Simulation summary

Q: What does HISS give for Ti_i in baddeleyite-type hafnia (μ_tot(q = -1) = 1 μB, μ_tot(q = -2) = 0 μB)?
A: The mass-weighted displacement ΔQ between the charge states (-1/-2) is 3.02 amu^½ Å and the largest displacement of an atom between the charge states (-1/-2) is 0.17 Å.

Q: What does HSE06 hybrid DFT give for an O vacancy near the o-Hf0.5Zr0.5O2(100)/a-SiO2 interface (4.6 Å deep in the a-SiO2 layer measured from interface 2, bonded to 2 Si) (remark: one site in one model; a metastable level; this method missed its lab check; includes rebonding)?
A: The mass-weighted displacement ΔQ between the charge states (+1/0) is 12.8 amu^½ Å.

Q: What does DD-r²SCAN give for Ni_Ga in β-gallium(III) oxide (6-fold O-coordinated Ga site, mean distance 2.00 Å, total magnetic moment 0 μB for q = +1 and 1 μB for q = 0)?
A: The mass-weighted displacement ΔQ between the charge states (+1/0) is 1.90 amu^½ Å and the largest displacement of an atom between the charge states (+1/0) is 0.20 Å.

Task: estimate the HSE06 hybrid DFT result for Co_Si in 4H-silicon carbide (at a hexagonal (h) Si lattice site, total spin moment 0 μB in the +1 charge state and 1 μB in the 0 charge state).
Answer: mass-weighted displacement ΔQ between the charge states (+1/0) 0.90 amu^½ Å and largest displacement of an atom between the charge states (+1/0) 0.12 Å

Q: What does r2SCAN meta-GGA give for the C_Si–H_i center in β-silicon nitride (space group P63/m) (net spin moment: 1 μB for charge -2, 0 μB for charge -3, metastable defect configuration for charge -2) (remark: one charge is never the lowest (negative U))?
A: The mass-weighted displacement ΔQ between the charge states (-2/-3) is 4.18 amu^½ Å and the largest displacement of an atom between the charge states (-2/-3) is 0.49 Å.

Task: estimate the HSE06 hybrid DFT result for V_Ga in GaAs (gallium arsenide) (μ_tot(q = -1) = 2 μB, μ_tot(q = -2) = 1 μB).
Answer: mass-weighted displacement ΔQ between the charge states (-1/-2) 3.05 amu^½ Å and largest displacement of an atom between the charge states (-1/-2) 0.12 Å

Task: estimate the HSE06 hybrid DFT result for an O vacancy near the interface of amorphous HfO2 on amorphous InGa3Zn2O8 (6.3 Å into the amorphous InGa3Zn2O8 from interface 2, at a site bonded to 3 Ga + 1 Zn) (remark: one site in one model; the glass itself may hold the carrier; a nearby site is lower; a lower state of another sort isn't counted; a lower structure may be missing; this method missed its lab check; includes rebonding).
Answer: mass-weighted displacement ΔQ between the charge states (+2/0) 22.5 amu^½ Å

Q: What does HISS give for Pd_Si in Si (silicon) (μ_tot(q = +1) = 1 μB, μ_tot(q = 0) = 0 μB) (remark: the spin is unsure)?
A: The mass-weighted displacement ΔQ between the charge states (+1/0) is 2.79 amu^½ Å and the largest displacement of an atom between the charge states (+1/0) is 0.18 Å.

Task: estimate the HSE06 hybrid DFT result for a Si vacancy near the SiO2-covered polar faces of 4H-SiC (1.3 Å from the SiO2/4H-SiC(000-1) interface (C face, interface 2), on the SiC side, site bonded to 4 C) (remark: one site in one model; the defect moves or rebonds away from this site; this method missed its lab check; includes rebonding).
Answer: mass-weighted displacement ΔQ between the charge states (+1/-1) 7.6 amu^½ Å

Q: What does HSE06 hybrid DFT give for Se on O's site in alpha-quartz SiO2 (space group P3221) (net spin 1 μB at charge -1 and 0 μB at charge -2, in a metastable form at charge -1) (remark: one charge is never the lowest (negative U))?
A: The mass-weighted displacement ΔQ between the charge states (-1/-2) is 3.86 amu^½ Å and the largest displacement of an atom between the charge states (-1/-2) is 0.32 Å.

Task: estimate the HSE06 hybrid DFT result for interstitial H near the interface of amorphous HfO2 on amorphous InGaZnO4 (1.0 Å into the amorphous InGaZnO4 from interface 1, bonded to 1 O at charge +1, bonded to 1 In + 1 Zn at charge -1) (remark: one site in one model; one charge is only metastable; the glass itself may hold the carrier; this method missed its lab check; includes rebonding).
Answer: mass-weighted displacement ΔQ between the charge states (+1/-1) 13.5 amu^½ Å

Q: What does HSE06 hybrid DFT give for the In_Ga–V_N center in GaN (gallium nitride) (μ_tot(q = +3) = 0 μB, μ_tot(q = +2) = 1 μB)?
A: The mass-weighted displacement ΔQ between the charge states (+3/+2) is 4.58 amu^½ Å and the largest displacement of an atom between the charge states (+3/+2) is 0.34 Å.

Task: estimate the HISS result for Se_O in alpha-aluminum oxide (net spin moment: 1 μB for charge +3, 0 μB for charge +2, metastable defect configuration for charge +3) (remark: one charge is never the lowest (negative U)).
Answer: mass-weighted displacement ΔQ between the charge states (+3/+2) 2.57 amu^½ Å and largest displacement of an atom between the charge states (+3/+2) 0.21 Å

Task: estimate the DD-r²SCAN result for Mn on La's site in hexagonal La2O3 (space group P-3m1) (net spin 1 μB at charge +3 and 2 μB at charge +2) (remark: the spin is unsure; may be a broken-symmetry spin state).
Answer: mass-weighted displacement ΔQ between the charge states (+3/+2) 3.57 amu^½ Å and largest displacement of an atom between the charge states (+3/+2) 0.23 Å

Task: estimate the HSE06 hybrid DFT result for interstitial H near the interface of Hf0.5Zr0.5O2/SiO2 on Si(001) (1.5 Å into the amorphous Hf0.5Zr0.5O2 from interface 3, the second interface of SiO2 with Hf0.5Zr0.5O2, bonded to 1 O at charge +1, bonded to 1 Hf at charge -1) (remark: one site in one model; one charge is only metastable; this method missed its lab check; includes rebonding).
Answer: mass-weighted displacement ΔQ between the charge states (+1/0) 4.3 amu^½ Å

Q: What does DD-r²SCAN give for the V_O–V_Zn center in InGaZnO4 (IGZO) (space group P2/m) (ordered cation arrangement, at the O site with 2 Ga and 2 Zn nearest neighbours, mean distance 1.99 Å, net magnetization 0 μB in charge state +2 and 1 μB in charge state +1, metastable structure in charge state +2) (remark: may be a broken-symmetry spin state; one charge is never the lowest (negative U))?
A: The mass-weighted displacement ΔQ between the charge states (+2/+1) is 5.69 amu^½ Å and the largest displacement of an atom between the charge states (+2/+1) is 0.30 Å.

Q: What does HSE06 hybrid DFT give for extra H atom at an interstitial site near the amorphous HfO2/amorphous InGaZn4O7 interface (0.7 Å inside a-HfO2 from interface 2, coordinated by 1 O (q = +1) or by 1 In and 1 Zn (q = -1)) (remark: one site in one model; one charge is only metastable; its depth differs with its charge; this method missed its lab check; includes rebonding)?
A: The mass-weighted displacement ΔQ between the charge states (+1/-1) is 10.4 amu^½ Å.

Task: estimate the HSE06 hybrid DFT result for Hg_Ge in Ge (germanium) (μ_tot(q = -1) = 1 μB, μ_tot(q = -2) = 0 μB).
Answer: mass-weighted displacement ΔQ between the charge states (-1/-2) 1.55 amu^½ Å and largest displacement of an atom between the charge states (-1/-2) 0.05 Å

Q: What does HSE06 hybrid DFT give for oxygen vacancy near the interface of (1-100)-oriented GaN with SiO2 (4.3 Å deep in the a-SiO2 layer measured from interface 2, bonded to 2 Si) (remark: one site in one model; not converged with the cell's size; this method missed its lab check; includes rebonding)?
A: The mass-weighted displacement ΔQ between the charge states (+2/0) is 15.8 amu^½ Å.

Q: What does HSE06 hybrid DFT give for H_i near the m-HfO2(001)/a-SiO2 interface (in monoclinic-phase HfO2 at 2.3 Å from interface 2, the +1 state bonding to 1 O and the -1 state to 2 Hf) (remark: one site in one model; its depth differs with its charge; this method missed its lab check; includes rebonding)?
A: The mass-weighted displacement ΔQ between the charge states (+1/-1) is 12.7 amu^½ Å.

Task: estimate the HSE06 hybrid DFT result for extra H atom at an interstitial site near the amorphous Al2O3/amorphous InGa3Zn2O8 interface (1.3 Å inside a-InGa3Zn2O8 from interface 2, coordinated by 1 O (q = +1) or by 1 Ga and 1 In (q = -1)) (remark: one site in one model; one charge is only metastable; this method missed its lab check; includes rebonding).
Answer: mass-weighted displacement ΔQ between the charge states (+1/0) 8.2 amu^½ Å

Q: What does HISS give for interstitial F in zinc-blende SiGe (space group F-43m) (an ordered alloy, net spin 0 μB at charge +1 and 1 μB at charge 0) (remark: the same atoms are lower as another defect; one charge is never the lowest (negative U))?
A: The mass-weighted displacement ΔQ between the charge states (+1/0) is 2.81 amu^½ Å and the largest displacement of an atom between the charge states (+1/0) is 0.31 Å.

Q: What does HSE06 hybrid DFT give for V_O near the Al2O3/Ge(001) interface (Ge(001)/a-Al2O3, lower interface (#2), 3.4 Å into the Al2O3, bonded to 3 Al) (remark: one site in one model; one charge is only metastable; a nearby site is lower; a lower state of another sort isn't counted; includes a wider rearrangement of the stack; not converged with the cell's size; a lower structure may be missing; this method missed its lab check; includes rebonding)?
A: The mass-weighted displacement ΔQ between the charge states (+2/0) is 9.6 amu^½ Å.

Task: estimate the HSE06 hybrid DFT result for Ru_Zr in monoclinic zirconium dioxide (μ_tot(q = -2) = 0 μB, μ_tot(q = -3) = 1 μB) (remark: one charge is never the lowest (negative U)).
Answer: mass-weighted displacement ΔQ between the charge states (-2/-3) 10.73 amu^½ Å and largest displacement of an atom between the charge states (-2/-3) 1.00 Å

Q: What does HSE06 hybrid DFT give for extra H atom at an interstitial site near the amorphous ZrO2/amorphous Al2O3 interface (site in a-Al2O3 at 2.2 Å from interface no. 1, bound to 1 O in the +1 state and to 1 Al in the -1 state) (remark: one site in one model; this method missed its lab check; includes rebonding)?
A: The mass-weighted displacement ΔQ between the charge states (+1/-1) is 17.5 amu^½ Å.

Q: What does r2SCAN meta-GGA give for Be_C in C (carbon) (space group Fd-3m) (μ_tot(q = -1) = 1 μB, μ_tot(q = -2) = 0 μB)?
A: The mass-weighted displacement ΔQ between the charge states (-1/-2) is 0.43 amu^½ Å and the largest displacement of an atom between the charge states (-1/-2) is 0.10 Å.

Task: estimate the HSE06 hybrid DFT result for oxygen vacancy near the a-SiO2/a-InGaZnO4 interface (model 2) (0.5 Å from interface 1 in a-InGaZnO4, coordinated by 1 In, 1 Si and 1 Zn) (remark: one site in one model; one charge is only metastable; the glass itself may hold the carrier; includes a wider rearrangement of the stack; not converged with the cell's size; a lower structure may be missing; this method missed its lab check; includes rebonding).
Answer: mass-weighted displacement ΔQ between the charge states (+2/0) 13.8 amu^½ Å

Q: What does HSE06 hybrid DFT give for an O vacancy near the Al2O3/4H-SiC(0001) interface (5.9 Å from the Si-face 4H-SiC (0001) interface (interface 1) into the amorphous Al2O3, bonded to 3 Al) (remark: one site in one model; includes a wider rearrangement of the stack; not converged with the cell's size; a lower structure may be missing; this method missed its lab check; includes rebonding)?
A: The mass-weighted displacement ΔQ between the charge states (+2/0) is 13.7 amu^½ Å.